crystal  space group  case  functional  remark  result
cubic intermetallic VFe2Al  Fm-3m  neutral vanadium antisite on the Fe site, 32-atom cell  DFT (PBEsol)  -  average outward relaxation of the first-neighbor shell around the defect 0.041 Å; maximum host-atom displacement 0.052 Å
cubic Mg2Sn(1 1 1) surface  -  3.9 Å film  DFT (PBE)  doubtful: it includes the strain energy of another functional's geometry  surface energy γ 0.50 J/m2
C  -  F on a lattice site in a sheet, 1 in 32  DFT (PBEsol)  doubtful: the k-mesh, or the interpolation on it, may be too coarse  vacuum work function 4.88 eV
PbSb2O6-type SrSb2O6(10-11) surface  P-31m  3.5 Å film  DFT (PBEsol)  -  average nearest-neighbor distance 1.999 Å; geometric slab thickness excluding atomic radii 2.618 Å; smallest interatomic separation 1.875 Å